DFT results

r2SCAN+rVV10 gives a t-Hf0.5Zr0.5O2 (100) slab in vacuum (P42/nmc, 8 cation layers) (1×2 periodicity, adsorbate-free, plane-by-plane Hf/Zr alternation, hkl relative to a 3.6 × 3.6 × 5.2 Å cell) (remark: not checked against measurements; the film left that phase as it relaxed, and what it became depends on the search) a slab energy in excess of the bulk crystal divided by the total area of both surfaces of 1.605 J m-2, a total energy relative to the bulk m-phase (P21/c) of 559.2 meV per cation and an absolute vacuum-level difference between the two surfaces of 0.00 eV.
PBEsol on r2SCAN+rVV10 geometries predicts that a free-standing (001) film of 4 cation layers cut from polar orthorhombic (Pca21) ZrO2 (polar axis c, with 2 × (O replaced by 2 F) on each face per 27 Å² cell, faces named by its polarization as cut) (remark: not checked against measurements; the film left that phase as it relaxed, and what it became depends on the search) has a slab excess energy over the bulk crystal and isolated HF and H2O at 0 K, divided by the combined area of both faces of -1.369 J m-2, an E_form referenced to monoclinic P21/c bulk and free molecular HF and H2O at 0 K of -518.0 meV per cation and a vacuum level difference between the polar faces (positive minus negative) of 0.00 eV.
LDA on r2SCAN+rVV10 geometries predicts that a polar o-phase (Pca21) HfO2 (101) film with 8 layers of metal ions and vacuum on both sides (bulk polarization along c, 1×2 supercell, F⁻ bound to the positive termination and F in place of O on the negative one, 3 of each per 73 Å² cell) (remark: not checked against measurements; includes the effect of the field from its faces' net charge) has a slab excess energy over the bulk crystal and isolated HF and H2O at 0 K, divided by the combined area of both faces of 1.044 J m-2, an E_form referenced to monoclinic P21/c bulk and free molecular HF and H2O at 0 K of 345.0 meV per cation and a total-energy change from the pristine slab per charge pair introduced at the surfaces, with HF as reactant and H2O as product (negative = exothermic) of -3.521 eV.